Computed values

transition-state theory on r²SCAN+rVV10 (no better than guessing on published processes) predicts that the initial uptake of methoxo(methyl)bis(methylcyclopentadienyl)hafnium with no inhibitor on clean Cu(111) vs. amorphous Ta2O5 with 4.7 OH/nm² (partial pressure of the precursor: 10 Pa) (remark: this method missed its lab check on sticking probabilities; first steps on ideal surfaces, not a film's selectivity; one patch of a glass that a learned potential made; the limits are for a further step that takes 1 s or no time; the slab has a lower form; this approach missed its lab check on selectivity; uptake on Cu(111) may be too high) has a lower limit of log10 of the uptake rate on Cu(111) over that on Ta2O5 (150 °C) of -5.3, a lower limit of log10 of the uptake rate on Cu(111) over that on Ta2O5 (250 °C) of -5.9, a lower limit of log10 of the uptake rate on Cu(111) over that on Ta2O5 (350 °C) of -6.1, a upper limit of log10 of the uptake rate on Cu(111) over that on Ta2O5 (150 °C) of -0.1, a upper limit of log10 of the uptake rate on Cu(111) over that on Ta2O5 (250 °C) of -0.9 and a upper limit of log10 of the uptake rate on Cu(111) over that on Ta2O5 (350 °C) of -1.8.